{"compound": "Cd2BaLi2Ge2", "space_group": "R-3m, #166", "system": "+2% axial strain in the [1-100] direction", "method": "CHGNet 0.3.0 (machine-learned potential)", "E_strained − E_unstrained [meV atom⁻¹]": 0.629, "σ_uniaxial (tensile > 0) [GPa]": 0.424}
{"compound": "36H-SiC", "system": "+1.5% axial strain in the [0001] direction", "method": "r2SCAN+D4", "E_strained − E_unstrained [meV atom⁻¹]": 4.041, "σ_uniaxial (tensile > 0) [GPa]": 8.335}
{"compound": "Ga2Al2In2Te5Se", "space_group": "Cm, #8", "system": "+1.5% axial strain in the [010] direction", "method": "MACE-MPA-0+D3(BJ) (machine-learned potential)", "E_strained − E_unstrained [meV atom⁻¹]": 1.068, "σ_uniaxial (tensile > 0) [GPa]": 0.725}
{"compound": "Co2WSi3", "space_group": "P-4m2", "system": "-0.8% biaxial strain in the (001) plane", "method": "r2SCAN", "E_strained − E_unstrained [meV atom⁻¹]": 2.132, "average in-plane normal stress (+ tensile, − compressive) [GPa]": -3.176}
{"compound": "Ag2Pd5Te", "space_group": "I4mm, #107", "system": "+2.4% axial strain in the [001] direction", "method": "SevenNet-0 (machine-learned potential)", "E_strained − E_unstrained [meV atom⁻¹]": 1.641, "σ_uniaxial (tensile > 0) [GPa]": 1.239}
{"compound": "HfSiO4", "space_group": "I41/amd, #141", "system": "under uniaxial strain of +1% in the [001] direction, other dimensions fixed", "method": "PBEsol", "E_strained − E_unstrained [meV atom⁻¹]": 1.511, "σ_uniaxial (tensile > 0) [GPa]": 4.744}
{"compound": "In3CuAg12", "space_group": "P4/mmm, #123", "system": "under uniaxial strain of +2.4% in the [110] direction, other dimensions fixed", "method": "PET-OMAD-S (machine-learned potential)", "E_strained − E_unstrained [meV atom⁻¹]": 4.106, "σ_uniaxial (tensile > 0) [GPa]": 3.026}
{"compound": "kesterite-type SnZnCu2S4", "system": "+0.8% isotropic strain within the (110) plane", "method": "BEEF-vdW", "E_strained − E_unstrained [meV atom⁻¹]": 0.892, "average in-plane normal stress (+ tensile, − compressive) [GPa]": 0.930}
{"compound": "Ge2Bi2Te5", "space_group": "Cm, #8", "system": "(100) in-plane biaxial strain of +1.6%, no out-of-plane cell relaxation", "method": "r2SCAN", "E_strained − E_unstrained [meV atom⁻¹]": 4.152, "average in-plane normal stress (+ tensile, − compressive) [GPa]": 1.264}
{"compound": "In2Al6As6BiSb", "space_group": "Cm, #8", "system": "+3% shear, axes [100] and [010]", "method": "r2SCAN", "E_strained − E_unstrained [meV atom⁻¹]": 2.113, "shear stress component [GPa]": 0.863}
{"compound": "dolomite (MgCaC2O6)", "system": "under uniaxial strain of +1.6% in the [11-20] direction, other dimensions fixed", "method": "PBEsol", "E_strained − E_unstrained [meV atom⁻¹]": 1.657, "σ_uniaxial (tensile > 0) [GPa]": 3.085}
{"compound": "delafossite CuScO2", "space_group": "R-3m, #166", "system": "+1.5% isotropic strain within the (0001) plane", "method": "PBEsol", "E_strained − E_unstrained [meV atom⁻¹]": 3.371, "average in-plane normal stress (+ tensile, − compressive) [GPa]": 3.294}
{"compound": "Pb4SSeTe2", "space_group": "Imma", "system": "+1.5% shear strain between [010] and [001]", "method": "PET-OMAD-S (machine-learned potential)", "E_strained − E_unstrained [meV atom⁻¹]": 0.250, "shear stress component [GPa]": 0.168}
{"compound": "fct PtCo", "system": "(001) in-plane biaxial strain of -2.25%, no out-of-plane cell relaxation", "method": "MEAM (force field)", "E_strained − E_unstrained [meV atom⁻¹]": 25.62, "average in-plane normal stress (+ tensile, − compressive) [GPa]": -14.41}
{"compound": "rock-salt ZnO", "space_group": "Fm-3m", "system": "+0.75% uniaxial strain along [001]", "method": "PBEsol", "E_strained − E_unstrained [meV atom⁻¹]": 0.141, "σ_uniaxial (tensile > 0) [GPa]": 1.036}
{"compound": "orthorhombic tridymite (SiO2)", "space_group": "C2221, #20", "system": "(010) in-plane biaxial strain of +2.4%, no out-of-plane cell relaxation", "method": "non-SCC DFTB (tight binding)", "E_strained − E_unstrained [meV atom⁻¹]": 1.505, "average in-plane normal stress (+ tensile, − compressive) [GPa]": 0.700}